DFT results

According to BLYP, orthorhombic CoCu3 in Cmmm (+3% uniaxial strain along [100]) has a density of states within about 0.2 eV of the Fermi level of 0.675 states/eV per atom, a mean Fermi velocity of 3.420 10⁵ m/s, a spin polarisation near the Fermi level of -52.19 % and a largest spin moment on one atom of 1.337 μB.